Simulation summary

crystal & space group & system & method & V/N [A^3/atom] \\
\hline
NaFr$_{2}$H$_{3}$ & I4/mmm & - & r2SCAN & 27.8 \\
Zn$_{4}$S$_{3}$Te & R3m & - & vdW-DF3-opt1 & 21.4 \\
HgPb$_{4}$S$_{2}$Se$_{3}$ & R3m & - & PBEsol & 34.1 \\
Zn$_{2}$Pt$_{4}$HfY & P$\bar{6}$m2 & - & PBEsol & 17.4 \\
CrTa & Pm$\bar{3}$m & - & LDA & 14.0 \\
YIn$_{2}$Si$_{2}$ & I4/mmm & - & r2SCAN & 22.6 \\
Zn$_{3}$NbMg$_{2}$ & P4/mmm & - & PBEsol & 16.3 \\
Mo$_{2}$SeTe$_{3}$ & Pm & -3% uniaxial strain parallel to [100] & LDA & 23.6 \\
InCu$_{2}$Mg$_{3}$ & P4/mmm & - & PET-MAD-S 1.6 (machine-learned potential) & 17.5 \\
CoNb$_{2}$ & I4/mcm & - & PET-OMAD-S (machine-learned potential) & 15.1 \\
SnNi$_{4}$Y & Cmmm & - & r2SCAN & 15.0 \\
BaSrNi2Si2 & Imma & - & PBEsol & 23.9 \\